DFT results

With r²SCAN+rVV10, we obtain for ThOs2SiC(111) surface [Cmcm, orthorhombic] a surface formation energy of 2.4 J m⁻².
With r²SCAN, we obtain for the (11-21) surface of KPt3Ga2 [P6/mmm] a surface formation energy of 1.1 J m⁻².
With r²SCAN+D4, we obtain for the (001) surface of Bi2TeSe6 [C2/m] a surface formation energy of 0.2 J m⁻².
Calculations on SrLaAl3O7(131) surface [Cmm2, orthorhombic] with r²SCAN yield a surface formation energy of 1.5 J m⁻².
Calculations on ordered CuIn0.5Al0.5Se2(121) surface [I-4, tetragonal] with r²SCAN (remark: may be polar) yield a surface formation energy of 0.6 J m⁻².
With r²SCAN+U, we obtain for Sr15ZnCo8Nb8O48(11-1) surface [P1, triclinic] (non-spin-polarized) a surface formation energy of 1.3 J m⁻².
Calculations on the (0001) surface plane of boron subarsenide (B6As) with r²SCAN (remark: may be polar) yield a surface formation energy of 2.9 J m⁻².
With r²SCAN, we obtain for the (001) surface of MgZn7O8 [Cm] a surface formation energy of 1.1 J m⁻².
Calculations on Tl4PbTe3(001) surface [I4/mcm, tetragonal] with r²SCAN+rVV10 yield a surface formation energy of 0.3 J m⁻².
Calculations on MgZr2Be2(101) surface [P4/mbm, tetragonal] with r²SCAN yield a surface formation energy of 2.0 J m⁻².
With r²SCAN+rVV10, we obtain for MoSb2Se(001) surface [P21/c, monoclinic] a surface formation energy of 0.6 J m⁻².
With r²SCAN, we obtain for B2 LuRh(211) surface a surface formation energy of 1.8 J m⁻².